Computed values

Q: What does r2SCAN give for Zr5Ga [P-62m]?
A: The nearest-neighbour Zr–Zr distance is 2.99 Å and the NN Zr–Ga separation is 3.06 Å.

Q: What does r2SCAN give for orthorhombic P5 Sc4 Zr1 [No. 71]?
A: The NN Sc–P separation is 2.64 Å and the NN Zr–P separation is 2.65 Å.

Q: What does r2SCAN give for hexagonal B3 Ir7 Sn4 [No. 176]?
A: The NN Ir–B separation is 2.14 Å and the NN Ir–Sn separation is 2.70 Å.

Q: What does r2SCAN give for CeNi5 [P6/mmm]?
A: The nearest-neighbour Ni–Ni distance is 2.42 Å and the NN Ce–Ni separation is 2.80 Å.

Task: estimate the r2SCAN result for tetragonal Cu8 Sc1 Zn4 [No. 139].
Answer: nearest-neighbour Zn–Zn distance 2.40 Å, nearest-neighbour Cu–Cu distance 2.44 Å, NN Cu–Zn separation 2.44 Å and NN Sc–Cu separation 2.99 Å

Q: What does r2SCAN give for hexagonal Ag3 Zn1 [No. 194]?
A: The nearest-neighbour Ag–Ag distance is 2.83 Å and the NN Ag–Zn separation is 2.84 Å.

Task: estimate the r2SCAN result for monoclinic Ca1 O6 Pb2 Pu1 [No. 14].
Answer: NN Pu–O separation 1.93 Å, NN Ca–O separation 2.31 Å and NN Pb–O separation 2.35 Å

Task: estimate the r2SCAN result for monoclinic I1 In1 O6 Sr2 [No. 12].
Answer: NN I–O separation 2.09 Å, NN In–O separation 2.16 Å and NN Sr–O separation 2.49 Å

Task: estimate the r2SCAN result for orthorhombic Ba1 Cu1 Sn2 [No. 63].
Answer: NN Cu–Sn separation 2.72 Å and NN Ba–Sn separation 3.47 Å

Q: What does r2SCAN give for hexagonal Ge1 N2 Sb1 Ti4 [No. 187]?
A: The NN Ti–N separation is 2.11 Å, the NN Ti–Ge separation is 2.72 Å and the NN Ti–Sb separation is 2.85 Å.

Q: What does r2SCAN give for orthorhombic Co1 Pd2 [No. 71]?
A: The nearest-neighbour Pd–Pd distance is 2.65 Å and the NN Co–Pd separation is 2.66 Å.

Task: estimate the r2SCAN result for monoclinic Li1 S6 Tl3 Zr2 [No. 12].
Answer: NN Zr–S separation 2.57 Å, NN Li–S separation 2.68 Å and NN Tl–S separation 3.12 Å